First-principles data

formula & functional & remark & result \\
\hline
orthorhombic lanthanum gallate (100) deposited on rhombohedral NaInS$_{2}$(10-14) & r2SCAN+rVV10 with HSE06 band edges & - & valence-band edge of LaGaO$_{3}$ above that of NaInS$_{2}$ -1.97 eV; conduction-band edge of LaGaO$_{3}$ above that of NaInS$_{2}$ 0.726 eV \\
tetragonal BaZrN$_{2}$(001) contacted by fcc copper(111), coincidence cell 2 & r2SCAN+rVV10 with HSE06 band edges & this method failed a lab check: a barrier's change between two metals on one substrate & Schottky barrier to the conduction band 1.65 eV; Schottky barrier to the valence band 0.335 eV \\